Calculated properties

[DFT-HSE06] Ba4Cu8TeSe7 (space group Pm): computed bandgap energy = 1.69 eV
[optB88-vdW] rubidium lithium telluride (RbLiTe) (space group No. 129): computed bandgap energy = 2.06 eV